Ta2WSi2 in P4/mbm, (101) surface, 12.4 Å film | GGA-PBEsol | surface energy γ 2.66 J/m²